Computed values

r2SCAN+D3(BJ) gives the (100) face of SrCuZn3 in Cmcm (d_slab = 9.0 Å) a surface energy of 1.1 J/m2. DFT-r2SCAN gives the (100) surface of MgTiIrPt in I-4m2 (8.3 Å film) a surface energy of 2.1 J/m2. DFT-HSE06 gives the (10-10) face of GdLa2O3 in P-3m1 (d_slab = 12.2 Å) (remark: doubtful: it includes the strain energy of another functional's geometry) a surface energy of 1.0 J/m2. r2SCAN+rVV10 gives the (11-20) face of IrCo2Ni in P-6m2 (d_slab = 7.8 Å) (remark: doubtful: it includes the strain energy of another functional's geometry) a surface energy of 2.9 J/m2.